First-principles data

MnVO4 (Pmc2_1) by DFT-r2SCAN -> D_calc 4.523 g/cm^3, mean nearest-neighbour distance 1.860 Å, cell parameter a 2.848 Å, cell length b 4.755 Å, c lattice constant 9.210 Å, avg. NN distance at the Mn site (6 neighbors) 1.897 Å
Sr2RhCoN (P4/mmm) by DFT-PBEsol -> D_calc 5.599 g/cm^3, mean nearest-neighbour distance 2.450 Å, cell parameter a 5.276 Å, c lattice constant 3.741 Å, avg. NN distance at the Co site (8 neighbors) 3.234 Å
CuAu6Al (P4/mmm) by DFT-PBEsol -> D_calc 16.47 g/cm^3, mean nearest-neighbour distance 2.822 Å, cell parameter a 4.017 Å, c lattice constant 7.948 Å, avg. NN distance at the Cu site (12 neighbors) 2.826 Å
CaCrS2 (P4/nmm) by DFT-PBEsol -> D_calc 3.215 g/cm^3, mean nearest-neighbour distance 2.411 Å, cell parameter a 4.365 Å, c lattice constant 8.469 Å, avg. NN distance at the Ca site (14 neighbors) 3.358 Å
Lu6In2N (Fm-3m) by DFT-PBEsol -> D_calc 10.63 g/cm^3, mean nearest-neighbour distance 2.518 Å, cell parameter a 9.314 Å, mean radius of the first coordination shell around the lutetium site 2.296 Å
Y6Ga2O (Fm-3m) by DFT-r2SCAN -> D_calc 5.354 g/cm^3, mean nearest-neighbour distance 2.573 Å, cell parameter a 9.490 Å, avg. NN distance at the Ga site (12 neighbors) 3.355 Å
CdO (Fm-3m), uniaxial [001] strain of -1.5% by DFT-r2SCAN -> D_calc 8.221 g/cm^3, mean nearest-neighbour distance 2.318 Å, distance from cadmium to the closest atom in its first coordination shell 2.318 Å, longest center-to-vertex distance in the Cd coordination polyhedron 2.366 Å, ⟨ε⊥⟩ 0.535 % [experimental value: unstrained CdO (rock-salt, Fm-3m): density = 8.2 g/cm³]
Fe2Co7Pt3 (Cm) by DFT-PBEsol -> D_calc 12.88 g/cm^3, mean nearest-neighbour distance 2.446 Å, cell parameter a 13.20 Å, cell length b 2.617 Å, c lattice constant 8.283 Å, β (conventional cell) 90.00 degrees
GeSn3S5Te3 (P3m1) by r²SCAN+D3(BJ) -> D_calc 5.277 g/cm^3, mean nearest-neighbour distance 2.650 Å, cell parameter a 3.742 Å, c lattice constant 25.22 Å, avg. NN distance at the Ge site (3 neighbors) 2.530 Å
TaVNi8 (Pmmm) by DFT-r2SCAN -> D_calc 10.21 g/cm^3, mean nearest-neighbour distance 2.459 Å, cell parameter a 2.568 Å, cell length b 3.503 Å, c lattice constant 12.68 Å, avg. NN distance at the Ta site (12 neighbors) 2.605 Å
BaVSe2H (P4/mmm) by DFT-r2SCAN (remark: not the ground state) -> D_calc 5.385 g/cm^3, mean nearest-neighbour distance 2.497 Å, cell parameter a 5.112 Å, c lattice constant 4.097 Å, avg. NN distance at the Se site (2 neighbors) 2.556 Å
CdRhF6 (P-31c) by DFT-r2SCAN -> D_calc 5.029 g/cm^3, mean nearest-neighbour distance 1.960 Å, cell parameter a 5.076 Å, c lattice constant 9.745 Å, avg. NN distance at the Cd site (6 neighbors) 2.239 Å
UFe4B (P6/mmm) by DFT-PBEsol (remark: doubtful) -> D_calc 11.33 g/cm^3, mean nearest-neighbour distance 2.221 Å, cell parameter a 4.837 Å, c lattice constant 6.831 Å, mean radius of the first coordination shell around the iron site 2.211 Å
Li2Ga2Se3S (Fmm2) by DFT-r2SCAN -> D_calc 4.228 g/cm^3, mean nearest-neighbour distance 2.535 Å, cell parameter a 6.235 Å, cell length b 10.44 Å, c lattice constant 10.19 Å, avg. NN distance at the Li site (10 neighbors) 3.111 Å
Fe9Co2Ni (P4/mmm) by DFT-PBEsol -> D_calc 8.537 g/cm^3, mean nearest-neighbour distance 2.422 Å, cell parameter a 3.976 Å, c lattice constant 8.358 Å, avg. NN distance at the Ni site (14 neighbors) 2.592 Å
YO2 (I41/amd) by DFT-r2SCAN -> D_calc 3.801 g/cm^3, mean nearest-neighbour distance 2.223 Å, cell parameter a 4.284 Å, c lattice constant 11.51 Å, closest interatomic contact involving yttrium 2.223 Å